{"formula": "elementary step NHNH* + * → NHN* + H* on Ru(10-15)", "xc": "harmonic transition-state theory on optB88-vdW//rev-vdW-DF2", "remark": "the same calculation in rev-vdW-DF2 missed its lab check on barriers", "log10 of the forward rate constant in s⁻¹ (200 °C)": 4.3, "log10 of the forward rate constant in s⁻¹ (300 °C)": 5.9, "log10 of the forward rate constant in s⁻¹ (400 °C)": 7.1, "log10 of the backward rate constant in s⁻¹ (300 °C, per site at unit coverages)": 0.3, "log10 of the reaction probability per collision from the gas (300 °C)": 0.0}
{"formula": "the reaction BH3* + Cl* → BH2* + HCl* on Mo(110) precovered with 8.9 Cl per nm²", "case": "1.12 nm² cell", "xc": "harmonic transition-state theory on r2SCAN+rVV10//rev-vdW-DF2", "remark": "the same calculation in rev-vdW-DF2 missed its lab check on clean surfaces' barriers; the layer rearranges into a higher form than its reference, and a lower one may exist", "log10 of the forward rate constant in s⁻¹ (200 °C, per site at unit coverages)": -0.5, "log10 of the forward rate constant in s⁻¹ (300 °C, per site at unit coverages)": 2.0, "log10 of the forward rate constant in s⁻¹ (400 °C, per site at unit coverages)": 3.8, "log10 of the backward rate constant in s⁻¹ (300 °C, per site at unit coverages)": 5.0}